formula & case & method & remark & result \\
\hline
bare iridium (111) substrate & band of the rock of CH3 bonded to Pt (mixed with the bend of CH bonded to two C and Pt; 5 modes per cell) at the reacting site after the step Pt(MeCp)Me3 → Pt(MeCp)Me2* + Me*, cell area 1.0 nm² & r2SCAN+rVV10 & such values missed their lab check in r2SCAN+rVV10; other bonds also changed, which the equation doesn't show; the product may have lower forms & intensity-weighted mean harmonic frequency 808 1/cm; harmonic vibrational frequency upon H-to-D isotopic substitution 599 1/cm \\
(10-10) face of AlN whose topmost Al atoms each carry one OH and whose topmost N atoms each carry one H & band of the rock of CH3 bonded to Si (mixed with the bend of OH bonded to Al; the higher in wavenumber of 2 such; 4 modes per cell) at the reacting site after the step O-H* + SiMe3(NMe2) → O-SiMe3* + HNMe2, cell area 0.9 nm² & r2SCAN+rVV10 & the product may have lower forms & intensity-weighted mean harmonic frequency 854 1/cm; harmonic vibrational frequency upon H-to-D isotopic substitution 708 1/cm \\
adsorbate-free Si(001)-(2x1) & gain peak (mostly the Si-H stretch of SiH bonded to B, two Si and Sn) in the infrared difference spectrum (after less before, reacting groups only, field normal to the surface, 20 cm-1 line width) of the step BH3(g) → BH2* + H* (at the two atoms of one dimer (bare Si and bare Sn)), cell area 2.4 nm² & r2SCAN+rVV10 & the product may have lower forms & harmonic frequency 2078 1/cm \\
hydroxylated m-HfO$_2$(-111) with 2.3 terminal and 2.3 bridging OH groups per nm² & gain peak (mostly the antisymmetric deformation of CH3 bonded to S) in the infrared difference spectrum (after less before, reacting groups only, field normal to the surface, 20 cm-1 line width) of the step OH* + MeSO3H → O3SMe* + H2O, cell area 1.3 nm² & r2SCAN+rVV10 & such values missed their lab check in r2SCAN+rVV10; the product may have lower forms & harmonic frequency 1443 1/cm \\